First-principles data

LDA gives the (110) surface of Nb8Au in I4/mmm (6.8 Å film) a work function φ of 4.3 eV.
PBEsol gives a MnK$_2$H$_6$(110) slab in Fm$\bar{3}$m (film thickness 11.4 Å) a total magnetic moment per atom of 0.3 μ_B/atom.